cubic ScLa₃O₆ (Ia3̄), (111) slab by r²SCAN → surface energy 0.69 J m⁻²
Sn₂La₂O₇ pyrochlore, (331) slab by r²SCAN (remark: may be polar) → surface energy 1.42 J m⁻²
cubic PbPo (Fm3̄m), (110) slab by r2SCAN+rVV10 → surface energy 0.41 J m⁻²
ZrAuIn (F-43m), (331) surface by r²SCAN (remark: may be polar) → surface energy 1.70 J m⁻²
trigonal Zn₂MoHf₃ (P3̄m1), (0001) slab by r²SCAN → surface energy 2.08 J m⁻²
monoclinic Pt₈DyP₂ (C2/m), (111) slab by r²SCAN → surface energy 1.51 J m⁻²
cubic Zn₄Cu₄Ca₃ (I4̄3m), (100) slab by r²SCAN → surface energy 1.13 J m⁻²
tetragonal Nb₂TaB₂ (P4/mbm), (001) slab by r²SCAN → surface energy 3.64 J m⁻²